{"compound": "a free-standing (101) film of 6 cation layers cut from tetragonal (P42/nmc) ZrO2", "system": "indexed on a 3.6 × 3.6 × 5.2 Å cell, bare, doped with 1 Al for Zr and 1 F for O per 45 Å² cell, dopants in the middle layers", "method": "r2SCAN on r2SCAN+rVV10 geometries", "remark": "not checked against measurements", "solution energy per aluminium atom from corundum and HF, releasing monoclinic ZrO₂ and H₂O [eV per Al]": 0.140, "absolute difference in vacuum-level step between the doped and undoped films [eV]": 0.03}
{"compound": "free-standing (101)-oriented anatase TiO₂ film (I41/amd, 6 cation layers thick)", "system": "2x1 cell, bare film, Al-doped at 2 Ti sites with 1 O vacancy, cell area 39 Å², dopants in the 2nd cation layer", "method": "r2SCAN on r2SCAN+rVV10 geometries", "remark": "not checked against measurements", "solution energy (taking up corundum and giving off rutile TiO2) [eV per Al]": 0.783, "vacuum-level offset of the doped film minus that of the undoped film (dopant-side face relative to the opposite face) [eV]": 0.13}